Computed values

β′-MoO₃ (space group P2₁/c, monoclinic) by r2SCAN with the gap of HSE06, with independent particles -> film k at 633 nm 0.00, refractive index n of the film at 633 nm 2.49
BiInTeO₆ (space group P3̄1c, trigonal) by r2SCAN with the gap of HSE06, with independent particles -> film k at 633 nm 0.00, refractive index n of the film at 633 nm 2.17
Ba5Bi2O2 (space group P4/mmm) by r2SCAN+rVV10 with the gap of HSE06, with independent particles -> film k at 633 nm 0.56, refractive index n of the film at 633 nm 3.09
InPO₄ (space group Pnma, orthorhombic) by r2SCAN with the gap of HSE06, with independent particles -> film k at 633 nm 0.00, refractive index n of the film at 633 nm 1.71
ordered Mg₀.₅Zn₀.₅S (space group P4̄m2, tetragonal) by r2SCAN with the gap of HSE06, with independent particles -> film k at 633 nm 0.00, refractive index n of the film at 633 nm 2.18
TiMo(PO₄)₃ (space group R3̄, rhombohedral) by r2SCAN with the gap of HSE06, with independent particles -> film k at 633 nm 0.12, refractive index n of the film at 633 nm 1.82
BiZrO₄ (space group P1̄, triclinic) by r2SCAN+rVV10 with the gap of HSE06, with independent particles -> film k at 633 nm 0.00, refractive index n of the film at 633 nm 2.44
Pb2ZrTiO6 (space group P4mm) by r2SCAN with the gap of HSE06, with independent particles -> film k at 633 nm 0.00, refractive index n of the film at 633 nm 2.44
NaInSi₂O₆ clinopyroxene by r2SCAN with the gap of HSE06, with independent particles -> film k at 633 nm 0.00, refractive index n of the film at 633 nm 1.66
Cs4Re6S13 (space group C2/c) by r2SCAN+rVV10 with the gap of HSE06, with independent particles -> film k at 633 nm 0.00, refractive index n of the film at 633 nm 2.90
Rb2TiO3 (space group Cmce) by r2SCAN with the gap of HSE06, with independent particles -> film k at 633 nm 0.00, refractive index n of the film at 633 nm 1.74
ReAlGe (space group P4/nmm) by r2SCAN+rVV10 with the gap of HSE06, with independent particles -> film k at 633 nm 0.40, refractive index n of the film at 633 nm 4.41
K₂Pb₂Ti₂O₇ (space group P3̄, trigonal) by r2SCAN with the gap of HSE06, with independent particles -> film k at 633 nm 0.00, refractive index n of the film at 633 nm 1.98
MgHfN₂ (space group I4₁/amd, tetragonal) by r2SCAN with the gap of HSE06, with independent particles -> film k at 633 nm 0.00, refractive index n of the film at 633 nm 2.76
Sr4Ti5Si4O22 (space group C2/m) by r2SCAN with the gap of HSE06, with independent particles -> film k at 633 nm 0.00, refractive index n of the film at 633 nm 1.98
ordered Mg₀.₈Zn₀.₂Se (space group Cmc2₁, orthorhombic) by r2SCAN with the gap of HSE06, with independent particles -> film k at 633 nm 0.00, refractive index n of the film at 633 nm 2.23
orthorhombic MgSiN₂ by r2SCAN with the gap of HSE06, with independent particles -> film k at 633 nm 0.00, refractive index n of the film at 633 nm 1.99
ordered Mg₀.₂Zn₀.₈Te (space group I4̄, tetragonal) by r2SCAN with the gap of HSE06, with independent particles -> film k at 633 nm 0.00, refractive index n of the film at 633 nm 2.83